Simulation summary

formula, space group, case, theory, remark, result, measured
bromellite (BeO), -, -, HSEsol, -, static εr 6.8, "static permittivity = 6.9 (ceramic, at 1 MHz)"
K2HgGeTe4, #121, -, r2SCAN, -, theoretical EP at the smallest direct gap 0.39 eV, -
ScSe2, #12, -, G₀W₀@r2SCAN (with r2SCAN's spin-orbit coupling added), -, minimum vertical band gap from one-shot GW with spin-orbit coupling 2.04 eV; theoretical G0W0+SOC direct–fundamental gap difference 0.73 eV, -
Ca(SH)I, #186, -, an optimally tuned hybrid (PBE-based), -, SR exact-exchange weight from optimal tuning 52.3 %; spread Ω of the Wannier function used in the optimal tuning 2.72 Å², -
LiNbO3-type MgTiO3, #161, "temperature: 300, mass of: Ti, mass: 163.6", "Boltzmann equation in r2SCAN, with Ti's mass set to 163.6", -, "directionally averaged κL at 300 K from the r2SCAN phonon BTE with one element's mass altered 10.81 W/m·K; lattice thermal conductivity along the most conductive direction at 300 K (BTE, r2SCAN, atomic mass of one element changed) 11.60 W/m·K; lowest directional κL at 300 K (r2SCAN, phonon BTE, mass of one element altered) 10.42 W/m·K; lattice thermal conductivity anisotropy κ_max/κ_min at 300 K with one element's mass changed (BTE, r2SCAN) 1.11; direction-averaged κL at 300 K without isotope scattering (r2SCAN phonon BTE, modified atomic mass for one element) 11.04 W/m·K; r²SCAN BTE mode-averaged phonon linewidth normalized by frequency at 300 K with mass substitution on one element 1.45 %", -
Na2ZnRhO4, #10, -, Boltzmann equation in r2SCAN, without scattering by electrons or spins, maximum-to-minimum directional phonon thermal conductivity ratio at 300 K from the r²SCAN functional 2.2; lowest directional κL at 300 K (r2SCAN) 4.38 W/m·K; mean κ_lat at T = 300 K obtained by solving the phonon Boltzmann equation with r2SCAN force constants 6.57 W/m·K, -
SrCdCl4, #88, -, r2SCAN, -, formation energy -2.09 eV/atom, -
In2Se2S, #109, -, HSE06, -, theoretical Eg (direct) 2.35 eV, -